Calculated properties

Formula	Space group	Theory	Result
GeSbS	Pnna	r2SCAN+rVV10	hole mass (along b) 1.4 m_e; hole mass (along c) 1.6 m_e; hole mass (along a) 1.7 m_e
Cs<sub>3</sub>NiF<sub>7</sub>	P4/mbm, No. 127	r2SCAN+U	hole mass (in the ab plane) 2.0 m_e; hole mass (along c) 36 m_e
MgZnSnSe4	I-4	r2SCAN+rVV10	hole mass (in the ab plane) 0.86 m_e; hole mass (along c) 0.98 m_e
CaAg<sub>2</sub>O<sub>4</sub>	Pbcm, No. 57	r2SCAN	hole mass (along a) 2.2 m_e; hole mass (along c) 6.0 m_e; hole mass (along b) 7.5 m_e
Cd<sub>2</sub>CoO<sub>4</sub>	P2<sub>1</sub>/c, No. 14	r2SCAN+U	hole mass (at 25° from a) 1.9 m_e; hole mass (along b) 3.6 m_e; hole mass (at 4° from [101]) 4.5 m_e
CrTiSnO6	P42nm	r2SCAN+U	hole mass (in the ab plane) 2.3 m_e; hole mass (along c) 5.3 m_e
Cs<sub>2</sub>NpS<sub>2</sub>Cl<sub>2</sub>	I4/mmm, No. 139	r2SCAN+rVV10	hole mass (in the ab plane) 0.99 m_e
C4H8AgBF4S2	P-1	r2SCAN+rVV10	hole mass (at 2° from a) 1.3 m_e; hole mass (at 2° from the normal to the ac plane) 39 m_e
C<sub>8</sub>H<sub>12</sub>BrNO<sub>3</sub>	P1, No. 1	r2SCAN+rVV10	hole mass (at 2° from a) 20 m_e
calcium tellurite	Pnma, No. 62	r2SCAN	hole mass (along a) 0.95 m_e; hole mass (along c) 1.2 m_e; hole mass (along b) 9.6 m_e
K<sub>3</sub>Pr<sub>2</sub>TbSe<sub>6</sub>	C2/m, No. 12	r2SCAN+rVV10	hole mass (along b) 0.54 m_e; hole mass (along a) 0.55 m_e; hole mass (normal to the ab plane) 2.7 m_e
CdZnO2	R3m	r2SCAN	hole mass (in the ab plane) 1.3 m_e; hole mass (along c) 2.9 m_e